{"formula": "Ti3MoSi2", "sg": "Fmm2, No. 42", "case": "uniaxial strain ε = -1% along [010]", "xc": "DFT-PBEsol", "volume [Å³/atom]": 14.7}
{"formula": "Mo2NiGa", "sg": "F-43m, No. 216", "xc": "hybrid DFT (HSE06)", "volume [Å³/atom]": 14.1}